formula, space group, case, method, remark, surface energy γ [J m-2]
Cr3Si4, #139, "(110) surface, without spin polarization", DFT (PBEsol), -, 2.06
GdRhTe, #216, (110) surface, r2SCAN+rVV10, -, 1.16
Ti2Nb2GaC3, #194, (10-12) surface, DFT (r2SCAN), -, 2.13
SmNiP, #194, "(0001) surface, without spin polarization", DFT (r2SCAN), -, 1.78
Pr3Si2, #127, (001) surface, DFT (r2SCAN), -, 1.09
Mg2Ir3Si, R-3m, (01-15) surface, DFT (r2SCAN), -, 1.82
Nb2Sb4O15, #4, (001) surface, DFT (r2SCAN), -, 0.51
Mg2Zr5O12, #1, (10-2) surface, DFT (r2SCAN), -, 1.11
GdMgNi4, F-43m, (110) surface, DFT (r2SCAN), -, 1.85
Ag2HgSnSe4, #82, (132) surface, r2SCAN+rVV10, perhaps lowered by a distortion, 0.46
CaCd4Te5, #156, (10-10) surface, r2SCAN+rVV10, -, 0.34
La2Sc3Ga4, P21/c, (30-2) surface, r2SCAN+rVV10, -, 1.37